According to scalar-relativistic r2SCAN, a free pair of neutral sodium and nickel atoms (putative electronic ground state) has an energy gap between the two lowest electronic configurations found at 1.8 Å of 0.08 eV, an energy gap between the two lowest electronic configurations found at 2 Å of 0.20 eV and an energy gap between the two lowest electronic configurations found at 2.2 Å of 0.21 eV. At the scalar-relativistic r2SCAN level, an isolated pair of neutral Ar and Zr atoms (lowest electronic state found) shows an energy gap between the two lowest electronic configurations found at 2.2 Å of 0.13 eV, an energy gap between the two lowest electronic configurations found at 2.4 Å of 0.25 eV, an energy gap between the two lowest electronic configurations found at 2.6 Å of 0.23 eV, an energy gap between the two lowest electronic configurations found at 2.8 Å of 0.19 eV and an energy gap between the two lowest electronic configurations found at 3 Å of 0.15 eV. According to scalar-relativistic r2SCAN, a free pair of neutral sodium and platinum atoms (putative electronic ground state) has an energy gap between the two lowest electronic configurations found at 0.9 Å of 0.07 eV, an energy gap between the two lowest electronic configurations found at 1 Å of 0.13 eV, an energy gap between the two lowest electronic configurations found at 1.1 Å of 0.25 eV, an energy gap between the two lowest electronic configurations found at 1.2 Å of 0.66 eV, an energy gap between the two lowest electronic configurations found at 1.8 Å of 0.52 eV and an energy gap between the two lowest electronic configurations found at 2 Å of 0.12 eV. According to scalar-relativistic r2SCAN, a free pair of neutral rhenium and mercury atoms (putative electronic ground state) has an energy gap between the two lowest electronic configurations found at 1 Å of 0.82 eV, an energy gap between the two lowest electronic configurations found at 1.3 Å of 0.71 eV, an energy gap between the two lowest electronic configurations found at 1.4 Å of 0.34 eV, an energy gap between the two lowest electronic configurations found at 1.5 Å of 0.26 eV, an energy gap between the two lowest electronic configurations found at 1.6 Å of 0.11 eV and an energy gap between the two lowest electronic configurations found at 1.8 Å of 0.05 eV. According to scalar-relativistic r2SCAN, a free pair of neutral barium and lanthanum atoms (putative electronic ground state) has an energy gap between the two lowest electronic configurations found at 2.2 Å of 0.28 eV, an energy gap between the two lowest electronic configurations found at 2.4 Å of 0.19 eV, an energy gap between the two lowest electronic configurations found at 2.6 Å of 0.04 eV and an energy gap between the two lowest electronic configurations found at 2.8 Å of 0.03 eV. According to scalar-relativistic r2SCAN, an isolated pair of neutral Kr and Hg atoms (lowest electronic state found) has an energy gap between the two lowest electronic configurations found at 0.8 Å of 0.45 eV and an energy gap between the two lowest electronic configurations found at 0.9 Å of 0.98 eV. According to scalar-relativistic r2SCAN, a free pair of neutral lithium and iridium atoms (putative electronic ground state) has an energy gap between the two lowest electronic configurations found at 1.1 Å of 0.86 eV, an energy gap between the two lowest electronic configurations found at 1.2 Å of 0.11 eV, an energy gap between the two lowest electronic configurations found at 1.3 Å of 0.60 eV, an energy gap between the two lowest electronic configurations found at 1.6 Å of 0.78 eV, an energy gap between the two lowest electronic configurations found at 1.8 Å of 0.40 eV and an energy gap between the two lowest electronic configurations found at 2 Å of 0.23 eV. At the scalar-relativistic r2SCAN level, a free pair of neutral beryllium and tungsten atoms (putative electronic ground state) shows an energy gap between the two lowest electronic configurations found at 0.15 Å of 0.85 eV, an energy gap between the two lowest electronic configurations found at 0.2 Å of 0.41 eV, an energy gap between the two lowest electronic configurations found at 0.25 Å of 0.04 eV, an energy gap between the two lowest electronic configurations found at 0.3 Å of 0.64 eV, an energy gap between the two lowest electronic configurations found at 0.35 Å of 0.98 eV and an energy gap between the two lowest electronic configurations found at 0.4 Å of 0.87 eV. At the scalar-relativistic r2SCAN level, an isolated pair of neutral Kr and Tc atoms (lowest electronic state found) shows an energy gap between the two lowest electronic configurations found at 0.3 Å of 0.81 eV, an energy gap between the two lowest electronic configurations found at 0.5 Å of 0.20 eV, an energy gap between the two lowest electronic configurations found at 0.7 Å of 0.83 eV, an energy gap between the two lowest electronic configurations found at 0.8 Å of 0.01 eV, an energy gap between the two lowest electronic configurations found at 0.9 Å of 0.15 eV and an energy gap between the two lowest electronic configurations found at 1 Å of 0.16 eV. At the scalar-relativistic r2SCAN level, an isolated pair of neutral Cr and Zn atoms (lowest electronic state found) shows an energy gap between the two lowest electronic configurations found at 0.25 Å of 0.24 eV, an energy gap between the two lowest electronic configurations found at 0.3 Å of 0.75 eV, an energy gap between the two lowest electronic configurations found at 0.45 Å of 0.81 eV, an energy gap between the two lowest electronic configurations found at 0.5 Å of 0.04 eV, an energy gap between the two lowest electronic configurations found at 0.6 Å of 0.42 eV and an energy gap between the two lowest electronic configurations found at 1 Å of 0.19 eV. According to scalar-relativistic r2SCAN, a free pair of neutral beryllium and gallium atoms (putative electronic ground state) has an energy gap between the two lowest electronic configurations found at 1.6 Å of 0.79 eV, an energy gap between the two lowest electronic configurations found at 1.8 Å of 0.12 eV, an energy gap between the two lowest electronic configurations found at 2 Å of 0.38 eV and an energy gap between the two lowest electronic configurations found at 2.2 Å of 0.51 eV. At the scalar-relativistic r2SCAN level, a free pair of neutral boron and silicon atoms (putative electronic ground state) shows an energy gap between the two lowest electronic configurations found at 1.4 Å of 0.40 eV, an energy gap between the two lowest electronic configurations found at 1.5 Å of 0.05 eV and an energy gap between the two lowest electronic configurations found at 1.6 Å of 0.50 eV. At the scalar-relativistic r2SCAN level, a free pair of neutral germanium and technetium atoms (putative electronic ground state) shows an energy gap between the two lowest electronic configurations found at 1.5 Å of 0.02 eV, an energy gap between the two lowest electronic configurations found at 1.6 Å of 0.41 eV and an energy gap between the two lowest electronic configurations found at 1.8 Å of 0.52 eV. At the scalar-relativistic r2SCAN level, a free pair of neutral neon and platinum atoms (putative electronic ground state) shows an energy gap between the two lowest electronic configurations found at 1.8 Å of 0.49 eV, an energy gap between the two lowest electronic configurations found at 2 Å of 0.04 eV, an energy gap between the two lowest electronic configurations found at 2.2 Å of 0.05 eV, an energy gap between the two lowest electronic configurations found at 2.4 Å of 0.06 eV, an energy gap between the two lowest electronic configurations found at 2.6 Å of 0.04 eV and an energy gap between the two lowest electronic configurations found at 2.8 Å of 0.01 eV. At the scalar-relativistic r2SCAN level, a free pair of neutral iodine and gold atoms (putative electronic ground state) shows an energy gap between the two lowest electronic configurations found at 0.45 Å of 0.20 eV, an energy gap between the two lowest electronic configurations found at 0.5 Å of 0.03 eV, an energy gap between the two lowest electronic configurations found at 0.6 Å of 0.04 eV, an energy gap between the two lowest electronic configurations found at 0.7 Å of 0.54 eV, an energy gap between the two lowest electronic configurations found at 0.8 Å of 0.06 eV and an energy gap between the two lowest electronic configurations found at 0.9 Å of 0.71 eV. According to scalar-relativistic r2SCAN, a free pair of neutral sodium and silicon atoms (putative electronic ground state) has an energy gap between the two lowest electronic configurations found at 0.7 Å of 0.20 eV, an energy gap between the two lowest electronic configurations found at 0.8 Å of 0.12 eV, an energy gap between the two lowest electronic configurations found at 0.9 Å of 0.20 eV, an energy gap between the two lowest electronic configurations found at 1 Å of 0.17 eV, an energy gap between the two lowest electronic configurations found at 1.1 Å of 0.11 eV and an energy gap between the two lowest electronic configurations found at 1.2 Å of 0.07 eV.